DFT results

Q: What does DFT-PBEsol give for As_S (site 5 of 5) in Zr2Hf2S5Se3 in P3m1 (on 1 of 15 sublattice sites) (remark: doubtful: it includes the strain energy of another functional's geometry)?
A: The ΔE_sub is 2.8 eV.

Task: estimate the MACE-MPA-0 (machine-learned potential) result for Sn3Ge3Si2C4 in P1 (remark: doubtful: it relaxed to a cell whose proportions differ from the given one's by over 8%).
Answer: volume per atom 17 A^3/atom